First-principles data

| crystal | space group | system | method | remark | result |
|---|---|---|---|---|---|
| niobium disulphide (NbS2) | R-3m | - | r2SCAN+D3(BJ) | - | volume per atom 20 A^3/atom |
| NiAs-type SnCu | P63/mmc | Pd-on-Sn substitution (Pd_Sn), x_Pd = 6.25% | r2SCAN-L | - | DOS within ~0.4 eV of EF 0.354 states/eV per atom |
| Mn2Pt5Zn | Pbam | (1 0 0)-oriented surface, d_slab = 5.4 Å | PBEsol+DMFT | - | long-time d-shell moment in the paramagnet (maximum over sites) 4.185 μB; largest instantaneous d-shell magnetic moment 4.255 μB |
| Na3GaH6 | Fm-3m | - | r2SCAN | - | volume per atom 11 A^3/atom |
| FeSi-type PdGa | - | - | r2SCAN | - | DOS within ~0.4 eV of EF 0.275 states/eV per atom |
| V2MoMn | Fm-3m | - | PBEsol | - | elastic stiffness constant C44 84.59 GPa; Poisson's ratio from the Hill-averaged bulk and shear moduli 0.308; polycrystalline longitudinal elastic wave velocity vl 6.920 km s⁻¹; transverse sound velocity vt of the polycrystalline aggregate 3.643 km s⁻¹; θD from the mean sound velocity 519.3 K |
| CaCd3O4 | P4/mmm | - | r2SCAN | - | unit-cell edge length a 3.361 Å; lattice constant c 9.443 Å |
| Cd3STe2 | Imm2 | Br-on-S substitution (Br_S), 1/5 substitution | HSE06 | - | substitution energy 1.0 eV |
| PoSe3 | Im-3m | Ag-on-Po substitution (Ag_Po), 1/16 substitution | r2SCAN+rVV10 | doubtful: the cells may differ in a second way, such as a distortion that only some of them made, so their differences needn't come from the stated change | substitution energy -1.3 eV |
| Cs2AsF5 | I4mm | - | r2SCAN | - | unit-cell edge length a 6.592 Å; lattice constant c 8.292 Å; volumetric mass density 4.016 g/cc; avg. NN distance rNN 2.204 Å; minimum interatomic distance 1.783 Å |
| VPd3 | Pm-3m | Co-on-Pd substitution (Co_Pd), 1/24 substitution | r2SCAN | doubtful: the cells may be in different spin or electronic states, so their differences needn't come from the stated change | DOS within ~0.4 eV of EF 0.887 states/eV per atom; spin polarization P close to the Fermi level 51.45 %; largest single-site spin moment (m_max) 2.061 μB |
| Nb6Mo5Ge | Immm | (0 0 1)-oriented surface, d_slab = 13.5 Å | PET-OMat-S (machine-learned potential) | - | γ_surf 2.7 J/m² |
| HfPtZn | Cmcm | (1 0 0)-oriented surface, d_slab = 8.6 Å | SG4 | doubtful | DOS within ~0.2 eV of EF 0.630 states/eV per atom |
| delta-molybdenum mononitride | P63mc | Mn-on-Mo substitution (Mn_Mo) (site 1 of 2), 1/16 substitution | PBEsol+DMFT | - | long-time d-shell moment in the paramagnet (maximum over sites) 1.186 μB; largest instantaneous d-shell magnetic moment 2.281 μB |
| Sc4Ru7Ge6 | Im-3m | Ir-on-Ru substitution (Ir_Ru) (6-fold site), 1/14 substitution | r2SCAN | - | DOS within ~0.4 eV of EF 0.676 states/eV per atom |
| V7Co | Im-3m | Mo-on-vanadium substitution (Mo_V) (next to 8 V), 1/28 substitution | BEEF-vdW | doubtful: it includes the strain energy of another functional's geometry | substitution energy -0.2 eV |
| CdZn4SeTe4 | Imm2 | (1 0 0)-oriented surface, d_slab = 6.4 Å | HSEsol | - | ionization energy 5.9 eV |
| YInSe3 | P3m1 | - | rVV10 | without LO-TO splitting | highest optical phonon frequency at Γ 227 1/cm |
| ScAg2Zn | P4mm | (1 1 0)-oriented surface, d_slab = 4.7 Å | N12 | doubtful: it includes the strain energy of another functional's geometry | γ_surf 1.0 J/m² |
| Ti2NiPd5 | I4/mmm | - | MACE-MPA-0 (machine-learned potential) | - | volume per atom 15 A^3/atom |
| Mg5La6Ag | Cmmm | (010) surface, 16.5 Å film | r2SCAN | - | avg. NN distance rNN 3.325 Å; film thickness (nucleus to nucleus) 13.99 Å; minimum interatomic distance 3.161 Å |
| Ba3In5 | P63/mmc | neutral In on the Ba site (In_Ba) (18-fold site), 32 atoms/cell | r2SCAN+SOC | - | DOS within ~0.4 eV of EF 0.512 states/eV per atom |
| LaZnGe2 | Cmcm | - | PBEsol | - | enthalpy of formation -0.6 eV/atom |
| Pb2SnS3 | Imm2 | (0 1 0)-oriented surface, d_slab = 8.8 Å | HSE06 | - | computed minimum direct band gap 0.815 eV |
| Mg2Cd3AgCu2 | C222 | - | SevenNet-l3i5 (machine-learned potential) | - | K0 72 GPa |
| La5Ag4Cu | P4/mmm | (110) surface, 5.2 Å film | PBEsol | - | work function 2.7 eV |
| MgCoCrS4 | Imma | Al substituting for Cr, 1 in 4 | r2SCAN+rVV10 | - | substitution energy -0.6 eV |
| WMo4S4Se6 | - | As substituting for S (site 4 of 4) in a sheet, 25% As | HSE06 | doubtful: the k-mesh, or the interpolation on it, may be too coarse | computed largest Eg near the Fermi energy 1.185 eV; computed gap between the highest occupied and lowest unoccupied levels 0.000 eV; total spin moment per cell 0.000 μB |
| InAlS2 | C2/m | (110) surface, 15.2 Å film | PBEsol | - | ionization energy 5.1 eV |
| InNbO4 | P2/c | - | vdW-DF2 | - | computed largest Eg near the Fermi energy 3.353 eV; computed gap between the highest occupied and lowest unoccupied levels 3.353 eV |
| CdZn3S2Se2 | P-4m2 | neutral Zn vacancy (next to 4 Se), 32-atom cell, from the pure elements | PBEsol+D3 | doubtful: it includes the strain energy of another functional's geometry | ΔEf 3.3 eV |
| ScInZnSe3 | P21/m | (0 1 0)-oriented surface, d_slab = 7.8 Å | HSE06 | - | electron affinity (EA) 3.2 eV |